compound & symmetry & case & method & remark & result \\
\hline
AuSnIrS3 & Cmcm & - & DFT-r2SCAN & - & V$_{zz}$(Ir) -9.70 ×10²¹ V/m²; asymmetry parameter of the electric field gradient at Ir 0.96; abs(C$_Q$) for Ir 191 MHz; maximum iridium nuclear quadrupole resonance (NQR) frequency 109 MHz \\
NaAg2TeCl8 & P2/m & - & DFT-r2SCAN & - & Weiss temperature 183 K; D$_{sw}$ 108 meV Å²; A$_{exch}$ 0.14 pJ/m \\
MnFe$_2$Ir$_5$ & Pbam & - & r2SCAN + SOC & - & orbital magnetic moment of iron with spins along the a axis 0.077 μB \\
orthorhombic silicon phosphide & - & - & r2SCAN + SOC & - & intrinsic carrier concentration at 600 K 1.4e+14 per cm³ \\
SrLa2O4 & Fd-3m & Cr on La's site, in the growth that favours it most & r2SCAN with HSE06 band edges & - & formation energy E$_f$ of the defect with charge +1 for a Fermi level at the top of the valence band -0.08 eV \\
Hf$_3$VFe$_4$ & P4/mmm & - & r2SCAN + SOC & - & V orbital magnetic moment (spin quantization axis along c) -0.019 μB \\
Pd$_2$As & Cmc2$_1$ & holes & r2SCAN + SOC & The undoped crystal's own electrons and holes change the coefficient by 10 μV/K or more up to 10²¹ per cm³ at 300 K, up to 10²¹ at 600 K and up to 10²¹ at 900 K, and the second set's often at heavier doping and lower temperature too. Those values, of which some even have their sign reversed, hang on the overlap, and on giving electrons and holes the same relaxation time. r2SCAN can close a real gap. HSE06 gives these bands no gap & Seebeck coefficient S at T = 600 K and doping concentration 1e+21 cm⁻³ 3 uV/K \\
YCo$_5$ & P6/mmm & - & DFT-r2SCAN & - & E above hull 14 meV/atom; total density of states (TDOS) at E$_F$ 0.82 per eV per atom; bare Sommerfeld coefficient 11.52 mJ/(mol K²) \\